Ba2SrAg3Bi4 (P-4m2) / r2SCAN+rVV10 / volume-normalized absorption cross section of a small nanosphere in water (400–700 nm): 15 μm²/μm³ / volume-normalized absorption cross section of a small nanosphere in water (700–1350 nm): 8.9 μm²/μm³
tetragonal BaAg3Si (I4mm) / r2SCAN meta-GGA / color coordinate L*: 79 / CIELAB a*: 0.00 / b*: -3 / CIELAB chroma C*: 3
trigonal CaMnSe2 (P-3m1) / r2SCAN meta-GGA / effective mass of electrons: 0.66 m0
monoclinic CdHf(PO4)2 (C2/m) / r2SCAN meta-GGA / mean atoms-in-molecules (AIM) charge on Cd: 1.45 e / mean atoms-in-molecules (AIM) charge on Hf: 2.83 e / mean atoms-in-molecules (AIM) charge on P: 3.89 e / mean atoms-in-molecules (AIM) charge on O: -1.51 e
K2PtCl6-type Cs2TcCl6 / r2SCAN+rVV10 / conduction-band density-of-states effective mass: 4.0 m0 / effective density of states in the conduction band at 300 K: 2e+20 cm^-3 / splitting between the lowest CB and the next like-spin CB: 0.06 eV / hole effective mass: 3.8 m0 / effective hole mass for density of states calculations: 4.5 m0 / VB effective density of states at 300 K: 2.4e+20 cm^-3
Zr2Mn3Ir (R-3m) / r2SCAN meta-GGA / net magnetization: 0.41 μB/atom
triclinic Tb10B2Br15 (P-1) / r2SCAN+rVV10 / spectral reflectance R(λ) at 450 nm: 16 % / spectral reflectance R(λ) at 550 nm: 22 % / spectral reflectance R(λ) at 633 nm: 22 % / spectral reflectance R(λ) at 650 nm: 22 %
monoclinic MgZn3O4 (Cm) / r2SCAN meta-GGA / energy offset between the first and second valence bands: 0.00 eV